* GaInS3 in R3m, no. 160: r2SCAN+rVV10 atomic volume 21.9 Å³ per atom
* PtCaO3 in Cmcm, no. 63: r2SCAN, of the electrons alone, at long wavelengths index of refraction 2.528, birefringence δ 0.479
* Be2Ru in Fd-3m, no. 227: r2SCAN E_form -0.36 eV atom⁻¹
* Tl2PoBr6 in Fm-3m, no. 225: HSE06 calculated Eg 3.02 eV